Calculated properties

Crystal	Space group	Theory	Result
Rb3CdFe2F9	C2	r2SCAN+U	DOS effective mass md* of the conduction band 0.53 m₀; CB effective density of states at 300 K 9.7e+18 cm^-3; energy offset of the next same-spin conduction band 1.06 eV; density of states effective mass of holes 37 m₀; valence-band effective DOS at 300 K 5.6e+21 cm^-3; splitting between the top valence band and the next same-spin band 1.79 eV
Sr5InS6	C2/m	r2SCAN+rVV10	magnetic moment 0.00 Bohr magnetons per atom